Calculated properties

lone silver adatom on suspended monolayer graphene with a single C vacancy whose 3 bordering atoms are all nitrogen substitutionals, where it lands / r2SCAN+rVV10 / Bader charge of Ag 0.65 e / Hirshfeld moment of Ag 0.00 μB / net spin moment 0 μB / shortest Ag-N distance 2.28 Å
interstitial Ag in amorphous Na2Si2O5, charge +1, mean over cells / r2SCAN meta-GGA (remark: a learned potential made the glass) / Bader charge of Ag (at the transition state of migration) 0.65 e / net spin moment (at the transition state of migration) 0 μB / distance from Ag to its nearest atom (at the transition state of migration) 2.28 Å / strain energy of the glass (at the transition state of migration) 1.28 eV
cubic Al3Sc (scandium trialuminide) in Pm-3m, cubic, Ag_Sc defect / r2SCAN meta-GGA / Bader charge of Ag -0.74 e / magnetic moment of Ag 0.0 μB / relaxation volume 0.3 Å³ / shortest Ag-Al distance 2.85 Å
wurtzite zinc oxide, Zn_i-Ag_Zn, charge +1, atom: Ag with 5 O at 2.12 to 2.59 Å and 5 Zn at 2.40 to 2.66 Å, part of the defect / r2SCAN meta-GGA / Bader charge of Ag (ground state) 0.49 e
an extra Ag atom in amorphous SiO2, charge +1, mean over cells / r2SCAN meta-GGA (remark: a learned potential made the glass) / Bader charge of Ag (at the start of migration) 0.77 e / net spin moment (at the start of migration) 0 μB / distance from Ag to its nearest atom (at the start of migration) 2.39 Å / strain energy of the glass (at the start of migration) 0.33 eV
Ag substituted at the Ti position in non-crystalline TiN, mean over sites / r2SCAN meta-GGA (remark: a learned potential made the glass) / Bader charge of Ag 0.36 e / Bader volume of Ag 16.5 Å³ / magnetic moment of Ag 0.0 μB / distance from Ag to its nearest atom 2.15 Å
tetragonal MoSi2 (molybdenum disilicide) in I4/mmm, tetragonal, migration of the Ag interstitial / r2SCAN meta-GGA / Bader charge of Ag (in the lowest state) -1.86 e / magnetic moment of Ag (in the lowest state) 0.0 μB / relaxation volume (in the lowest state) 26.8 Å³ / shortest Ag-Si distance (in the lowest state) 2.21 Å / shortest Ag-Mo distance (in the lowest state) 2.65 Å
Ag substituted at the Cu position in non-crystalline Cu50Zr50, mean over sites / r2SCAN meta-GGA (remark: a learned potential made the glass) / Bader charge of Ag -1.32 e / Bader volume of Ag 22.2 Å³ / magnetic moment of Ag 0.0 μB / distance from Ag to its nearest atom 2.59 Å
clean (111) surface of silver, surface Ag atom (bonded to 12 Ag; 2.3 Å below the surface's top heavy atom; one of 16 alike) / r2SCAN on r2SCAN+rVV10 geometries / Bader charge of Ag (ground state) 0.03 e / Bader charge of Ag (with the core hole, counting its charge) 0.47 e
Ag substituted at the W position in non-crystalline WSi2, mean over sites / r2SCAN meta-GGA (remark: a learned potential made the glass) / Bader charge of Ag -0.30 e / Bader volume of Ag 16.5 Å³ / magnetic moment of Ag 0.0 μB / distance from Ag to its nearest atom 2.50 Å
cubic Ge (germanium) in Fd-3m, cubic, interstitial silver at a coherent (111) twin boundary, charge +1 / r2SCAN (VASP) / Bader charge of Ag (on the lowest site in the fault) 0.2 e / shortest Ag-Ge distance (on the lowest site in the fault) 2.713 Å / Bader charge of Ag (far from the fault) 0.1 e / shortest Ag-Ge distance (far from the fault) 2.597 Å
isolated Ag atom on a suspended pristine 1T-SnS2 monolayer, where it lands / r2SCAN+rVV10 / Bader charge of Ag 0.52 e / shortest Ag-S distance 2.55 Å
one Ag atom on a free-standing h-BN monolayer with a four-atom vacancy (one B atom plus its three nearest neighbors removed), where it lands / r2SCAN+rVV10 / Bader charge of Ag -0.03 e / Hirshfeld moment of Ag 0.54 μB / net spin moment 1 μB / shortest Ag-B distance 2.35 Å
Ti2CN in I4_1/amd, #141, Ag at the N position, an ordered alloy / r2SCAN meta-GGA / Bader charge of Ag -0.63 e / magnetic moment of Ag 0.0 μB / relaxation volume 16.5 Å³ / shortest Ag-Ti distance 2.41 Å / shortest Ag-C distance 3.02 Å / shortest Ag-N distance 3.04 Å
interstitial Ag in amorphous Ta4N, relaxed from the largest voids, mean over sites / r2SCAN meta-GGA (remark: a learned potential made the glass) / Bader charge of Ag (at the easiest hop's saddle) -0.88 e / Bader volume of Ag (at the easiest hop's saddle) 19.8 Å³ / magnetic moment of Ag (at the easiest hop's saddle) 0.0 μB / distance from Ag to its nearest atom (at the easiest hop's saddle) 2.57 Å
cubic W (tungsten) in Im-3m, cubic, Ag_W defect / r2SCAN meta-GGA / Bader charge of Ag -0.51 e / magnetic moment of Ag 0.0 μB / relaxation volume 1.3 Å³ / shortest Ag-W distance 2.79 Å
Cu in Fm-3m, Ag on Cu's site at the top of the slip by 1/6[11-2] on (111) / r2SCAN meta-GGA / Bader charge of Ag (on the site nearest the fault plane) -0.17 e / distance from Ag to its nearest atom (on the site nearest the fault plane) 2.546 Å / Bader charge of Ag (far from the fault) -0.17 e / distance from Ag to its nearest atom (far from the fault) 2.584 Å / relaxation volume (far from the fault) 6.2 Å³
tetragonal WSi2 (tungsten disilicide) in I4/mmm, tetragonal, migration of the Ag interstitial / r2SCAN meta-GGA / Bader charge of Ag (in the lowest state) -1.96 e / magnetic moment of Ag (in the lowest state) 0.0 μB / relaxation volume (in the lowest state) 26.5 Å³ / shortest Ag-Si distance (in the lowest state) 2.21 Å / shortest Ag-W distance (in the lowest state) 2.65 Å
interstitial Ag in amorphous Ru70Ta30, relaxed from the largest voids, mean over sites / r2SCAN meta-GGA (remark: a learned potential made the glass) / Bader charge of Ag (at rest) -0.47 e / Bader volume of Ag (at rest) 16.0 Å³ / magnetic moment of Ag (at rest) 0.0 μB / distance from Ag to its nearest atom (at rest) 2.59 Å
hexagonal Ru (ruthenium) in P63/mmc, hexagonal, substitutional Ag on the Ru site at the maximum of the generalized stacking fault energy (GSFE) curve for 1/3[-12-10] slip on the (10-10) plane / r2SCAN meta-GGA / Bader charge of Ag (on the site nearest the fault plane) -0.10 e / distance from Ag to its nearest atom (on the site nearest the fault plane) 2.585 Å / Bader charge of Ag (far from the fault) -0.12 e / distance from Ag to its nearest atom (far from the fault) 2.693 Å / relaxation volume (far from the fault) 3.1 Å³
cubic TiC (titanium carbide) in Fm-3m, cubic, Ag diffusion via vacancies, on Ti's site, paired with a vacancy of Ti / r2SCAN meta-GGA / Bader charge of Ag (in the lowest state) 0.11 e / magnetic moment of Ag (in the lowest state) 0.0 μB / relaxation volume (in the lowest state) 2.5 Å³ / shortest Ag-C distance (in the lowest state) 2.19 Å
monoclinic InGaZnO4 (IGZO) in P2/m, monoclinic, Ag_Ga defect, Ga and Zn ordered in rows, charge 0, atom: Ag with 5 O at 1.99 to 2.17 Å, part of the defect / r2SCAN meta-GGA / Bader charge of Ag (ground state) 1.11 e
hexagonal WC (tungsten carbide) in P-6m2, hexagonal, Ag_W defect / r2SCAN meta-GGA / Bader charge of Ag 0.29 e / magnetic moment of Ag 0.0 μB / relaxation volume 2.8 Å³ / shortest Ag-C distance 2.34 Å / shortest Ag-W distance 2.81 Å